Zr₂Sn (space group Pnma) | PET-MAD-S 1.6 (machine-learned potential) | Debye temperature derived from elastic moduli: 293.4 K
La8W2Te4SeS (space group C2/m), on the lattice of La8Sb2Te4SeS | DFT (PBEsol) | Debye temperature derived from elastic moduli: 197.6 K
Li₅PTe (space group P4/mmm), with the lattice vectors of Li₅PSe | DFT-LDA | Debye temperature derived from elastic moduli: 475.8 K
SrSnTi₂O₆ (space group R3), with the lattice vectors of SrSnHf₂O₆ | r2SCAN meta-GGA | Debye temperature derived from elastic moduli: 293.9 K
Cr₄PtPdNi₂ (space group Cmmm), under 10 GPa | DFT (PBEsol) | Debye temperature derived from elastic moduli: 512.0 K
CaBePH (space group P3m1) | r2SCAN meta-GGA | Debye temperature derived from elastic moduli: 685.0 K
NaCd2GaO4 (space group I-42m) | DFT (PBEsol) | Debye temperature derived from elastic moduli: 270.2 K
Mg₃ZnSTe₃ (space group R3m) | r2SCAN meta-GGA | Debye temperature derived from elastic moduli: 226.6 K